Computed values

## Hf1 N2 Sr1 in P6_3/mmc
r2SCAN+rVV10 results
theoretical band gap: 0.81 eV

## Mg3P2 in Ia-3
HSE results
theoretical band gap: 2.24 eV
measured: band gap 1.6 eV (approximate value)